Q: What does GLLB-SC give for BeHg₂MgS₄ in P3m1?
A: The calculated energy gap is 1.1 eV.